Computed values

- a-InZnO (In:Zn = 1:2), Zn atom (bonded to 4 O; to 5 O without the defect; 2.44 Å from the defect) at an O vacancy holding two H (charge +2; as one H on metal and a hydroxyl; the missing O was bonded to 2 In and 2 Zn; nearest metals In at 2.1 Å, Zn at 2.1 Å, Zn at 2.4 Å, In at 2.8 Å and Zn at 3.0 Å): LAK on r2SCAN geometries (remark: such values missed their lab check; a learned potential made the glass) quadrupole coupling C_Q of ⁶⁷Zn 32.8 MHz
- a-InZnO (In:Zn = 1:5), Zn atom (bonded to 3 O; 3.85 Å from the defect) at an O vacancy (charge 0; the missing O was bonded to 1 In and 3 Zn; nearest metals Zn at 1.7 Å, In at 1.8 Å, Zn at 2.1 Å, Zn at 2.2 Å and Zn at 3.2 Å): LAK on r2SCAN geometries (remark: such values missed their lab check; a learned potential made the glass; includes a lasting rearrangement of the glass) quadrupole coupling C_Q of ⁶⁷Zn 54.7 MHz